Calculated properties

Q: What does GGA-PBEsol give for Li2GaMnSe4 (#10) (spins alternating (010) planes)?
A: The calculated energy band gap is 0.00 eV.